{"compound": "atomic H adsorbed on Al/Ni-terminated NiAl(110) precovered with 3.0 Me-amd per nm²", "system": "1.64 nm² cell, Me-amd: N,N'-dimethylacetamidinate", "method": "r2SCAN+rVV10//rev-vdW-DF2", "remark": "the same calculation in rev-vdW-DF2 missed its lab check on clean surfaces; the clean surface's cell may differ in width", "adsorption energy difference from the bare surface (positive if weaker) [eV]": -0.14}
{"compound": "Ru(CO)5 adsorbed on Ru(0001) precovered with 5.0 O per nm²", "system": "1.59 nm² cell", "method": "optB88-vdW//rev-vdW-DF2", "remark": "the same calculation in rev-vdW-DF2 missed its lab check on clean surfaces; a ligand is bound by another atom than usual; an adsorbed state may be short-lived; it may split as it lands", "adsorption energy difference from the bare surface (positive if weaker) [eV]": 0.92}